Simulation summary

[HSE06] CoAg2AuIn2 [P-4m2]: formation enthalpy = 0.2 eV per atom
[AM05] MgPd2Ag [Fm-3m, cubic]: formation enthalpy = -0.4 eV per atom
[r²SCAN] Cs2HfO3 [P21/c, monoclinic]: formation enthalpy = -2.6 eV per atom
[SG4] Pd8AuGe2 [C2/m, monoclinic] (remark: doubtful: it includes the strain energy of another functional's geometry): formation enthalpy = -0.4 eV per atom
[rVV10] ScSiSe3 [P-31m, trigonal]: formation enthalpy = -1.0 eV per atom
[WC] ordered LuIn0.5Ga0.5CO [P3m1, trigonal] (remark: doubtful: it includes the strain energy of another functional's geometry): formation enthalpy = -1.2 eV per atom
[SCAN] half-Heusler TiNiPb [F-43m]: formation enthalpy = -0.4 eV per atom
[HSE06+D3(BJ)] AsSbSeTe2 [R3m, rhombohedral] (remark: doubtful: it includes the strain energy of another functional's geometry): formation enthalpy = -0.1 eV per atom